compound; case; method; remark; result
6L WSe2 (AbA/BcB/CaC/AbA/CaC/BcB); sites lettered from the bottom, anions in capitals; rev-vdW-DF2; not checked against measurements; "mean electrostatic potential at layer 2's atoms minus layer 1's (from the bottom) -42.8 mV; mean electrostatic potential at layer 3's atoms minus layer 2's (from the bottom) -53.4 mV; mean electrostatic potential at layer 4's atoms minus layer 3's (from the bottom) -51.5 mV; mean electrostatic potential at layer 5's atoms minus layer 4's (from the bottom) 51.5 mV; mean electrostatic potential at layer 6's atoms minus layer 5's (from the bottom) 42.9 mV"
4-layer GaSe with AbbA CaaC AccA CaaC stacking; sites lettered from the bottom, anions in capitals; rev-vdW-DF2; not checked against measurements; "mean electrostatic potential at layer 2's atoms minus layer 1's (from the bottom) 37.4 mV; mean electrostatic potential at layer 3's atoms minus layer 2's (from the bottom) -1.8 mV; mean electrostatic potential at layer 4's atoms minus layer 3's (from the bottom) -11.9 mV"
6-layer WS2 multilayer with the stacking sequence AbA CaC AbA CaC AbA BcB; sites lettered from the bottom, anions in capitals; HSE06 on r2SCAN+rVV10 geometries; not checked against measurements; "mean electrostatic potential at layer 2's atoms minus layer 1's (from the bottom) 53.9 mV; mean electrostatic potential at layer 3's atoms minus layer 2's (from the bottom) -48.3 mV; mean electrostatic potential at layer 4's atoms minus layer 3's (from the bottom) 48.8 mV; mean electrostatic potential at layer 5's atoms minus layer 4's (from the bottom) -49.3 mV; mean electrostatic potential at layer 6's atoms minus layer 5's (from the bottom) -54.3 mV"
a 6-layer stack of MoS2 in AbA BcB CaC BcB CaC BcB stacking; sites lettered from the bottom, anions in capitals; r2SCAN+rVV10; not checked against measurements; "mean electrostatic potential at layer 2's atoms minus layer 1's (from the bottom) -46.3 mV; electron transfer upward from layer 1 to layer 2 1.66 ×10¹² cm⁻²; mean electrostatic potential at layer 3's atoms minus layer 2's (from the bottom) -54.4 mV; electron transfer upward from layer 2 to layer 3 1.77 ×10¹² cm⁻²; mean electrostatic potential at layer 4's atoms minus layer 3's (from the bottom) 54.3 mV; electron transfer upward from layer 3 to layer 4 -1.80 ×10¹² cm⁻²"